Calculated properties

When TiNbC (space group P-3m1) (P-3m1 order with 25% unlike pairs) is calculated with vdW-DF-cx (remark: doubtful: it includes the strain energy of another functional's geometry), the relative energy vs. the P-3m1 ordering with 12% heteroatomic pairs is 20.31 meV/atom.
When trigonal ordered InP0.5As0.5 (space group P-3m1) (P-3m1 ordering, 25% unlike pairs) is calculated with SCAN (remark: doubtful: it includes the strain energy of another functional's geometry), the relative energy vs. the P-3m1 ordering with 12% heteroatomic pairs is -1.020 meV/atom.